SrHfO3 in Imma, -1% uniaxial strain along [100]; DFT-PBEsol; strain energy 1.115 meV/atom; uniaxial tensile stress (negative in compression) -2.478 GPa
ordered Ge$_{0.5}$Si$_{2.5}$N$_{4}$ in I-4, -1% uniaxial strain along [110]; DFT-PBEsol; strain energy 1.126 meV/atom; uniaxial tensile stress (negative in compression) -3.582 GPa
Al$_{6}$AsP$_{5}$ in P3m1, +1% biaxial strain in the (0001) plane; CHGNet 0.3.0 (machine-learned potential); strain energy 1.202 meV/atom; average in-plane stress (tensile positive) 0.827 GPa
NbOS, atomically thin sheet, -2.4% biaxial strain in its plane; PET-OMat-S (machine-learned potential); strain energy 18.18 meV/atom; mean in-plane 2D stress (positive = tensile) -4.316 N/m
titanium dioxide in Pnma, +0.75% shear strain between [100] and [001]; PET-OMat-S (machine-learned potential); strain energy 0.083 meV/atom; shear stress σ$_{s}$ 0.164 GPa
GeMoSi$_{3}$W in P4mm, +3.6% biaxial strain in the (001) plane; PET-MAD-S 1.6 (machine-learned potential); strain energy 46.19 meV/atom; average in-plane stress (tensile positive) 14.18 GPa
Sr3MgNb2O9 in P-3m1, +1% uniaxial strain along [11-20]; WC (remark: doubtful: it includes the strain energy of another functional's geometry); strain energy 2.275 meV/atom
4H hexagonal silver, +6.75% shear strain between [1-100] and [0001]; EAM (force field); strain energy 5.546 meV/atom; shear stress σ$_{s}$ 1.465 GPa
Au$_{7}$Cu$_{3}$ in C2, +3% biaxial strain in the (100) plane, other dimensions held; EAM (force field); strain energy 29.57 meV/atom; average in-plane stress (tensile positive) 9.041 GPa
HfMo$_{2}$N$_{6}$Ti$_{2}$Zr in Pm, -1% biaxial strain in the (001) plane; PET-OMAD-S (machine-learned potential); strain energy 2.363 meV/atom; average in-plane stress (tensile positive) -3.702 GPa
tantalum pentoxide in Cmmm, +1.6% biaxial strain in the (001) plane, other dimensions held; PET-OMAD-S (machine-learned potential); strain energy 11.93 meV/atom; average in-plane stress (tensile positive) 8.335 GPa
HfZr2NbO8 in P-4m2, +1.5% biaxial strain in the (110) plane; DFT-PBEsol; strain energy 5.553 meV/atom; average in-plane stress (tensile positive) 5.581 GPa